{"compound": "MoSbAs", "space_group": "Cmc2₁", "method": "hybrid DFT (HSE06)", "atomic volume [Å^3/atom]": 19}
{"compound": "Cd-Nb-Au compound CdNbAu₂", "space_group": "P4/mmm", "method": "r2SCAN+rVV10", "atomic volume [Å^3/atom]": 18}
{"compound": "Ti-Zn-Al compound Ti₂ZnAl₃", "space_group": "R3̄m", "method": "hybrid DFT (HSE06)", "remark": "doubtful: a missing or small moment may come from starting with too little spin, or none; without LO-TO splitting", "ω_max(Γ) [cm-1]": 542}
{"compound": "In3GaTe2Se2", "space_group": "R3m", "system": "+2.25% shear strain between [1-100] and [11-20]", "method": "rVV10", "wavenumber of the lowest-lying optical phonon at the Brillouin zone centre (negative if imaginary) [cm-1]": 18.33}
{"compound": "PbGeP₂", "space_group": "I4̄2d", "method": "r2SCAN+SOC", "atomic volume [Å^3/atom]": 24}
{"compound": "Mn₃Mg₃Se₄Te₂", "space_group": "P3m1", "system": "same cell size and shape as Mg₃Zn₃Se₄Te₂", "method": "DFT-PBEsol", "density of states within about 0.4 eV of the Fermi energy [states/eV per atom]": 0.322, "spin polarisation near the Fermi level [%]": -66.31, "maximum site-projected spin moment [Bohr magnetons]": 4.302}
{"compound": "Zn6SSe4Te", "space_group": "P3m1", "method": "DFT-PBEsol", "electron effective mass [m_0]": 0.10}
{"compound": "Ba2Au", "space_group": "Amm2", "method": "PET-OMat-S (machine-learned potential)", "bulk modulus B0 [GPa]": 18}